Cs3CaNp2O9 (P3m1) / r2SCAN+U / magnetic moment 0.07 μB per atom
Zr2IrPd (Amm2) / DFT-r2SCAN / ħω_p 3.96 eV / √⟨v_F²⟩ 3.66 ×10⁵ m/s / resistivity–mean free path product (ρλ) 12.7 ×10⁻¹⁶ Ω m² / lowest plasma frequency ωp 3.31 eV / highest plasma frequency ωp in any direction 4.29 eV / ρ0λ along the best axis 11.3 ×10⁻¹⁶ Ω m²
In1 Sb1 Sn1 (P6_3mc, no. 186) / r2SCAN+rVV10 / nearest-neighbour Sn–Sb distance 2.99 Å / nearest-neighbour In–Sb distance 3.09 Å
Br6 Ca1 In1 Na1 (P-31c, no. 163) / r2SCAN+rVV10 shifted to the HSE06 gap / energy at which direct absorption first reaches 1 per micrometre 3.83 eV / calculated offset of the absorption onset above the band gap 0.06 eV / energy at which direct absorption first reaches 10 per micrometre 4.15 eV / coefficient of direct absorption for 589 nm light 0.00 per μm / ideal PCE at 0.5 μm absorber thickness (direct transitions only) 0.2 %
RhPdSn4 (P4/mmm) / DFT-r2SCAN / reflectance at a wavelength of 450 nm 55 % / reflectance at a wavelength of 550 nm 56 % / reflectance at a wavelength of 633 nm 57 % / reflectance at a wavelength of 650 nm 57 %
Hf1 Mg1 (P-3m1, no. 164) / DFT-r2SCAN / Hf 5d partial density of states at the Fermi level per eV per Hf atom 0.60
CsCm2Ti2NbO10 (Cm, no. 8) / DFT-r2SCAN / n-type DOS effective mass 1.1 m_e / effective density of states at the conduction band edge at 300 K 3e+19 cm^-3 / E(next same-spin CB) − E(lowest CB) 0.62 eV / hole mass 4.0 m_e / hole density-of-states effective mass 6.2 m_e / valence band effective density of states Nv at 300 K 3.9e+20 cm^-3
Al2 Cu1 La1 Rh1 (P4/nmm, no. 129) / DFT-r2SCAN / occupation n_3d per Cu atom 9.7 / barycentre of the filled part of the Cu 3d band referenced to the Fermi energy -3.46 eV / occupation n_3p per Al atom 2.2 / barycentre of the filled part of the Al 3p band referenced to the Fermi energy -2.73 eV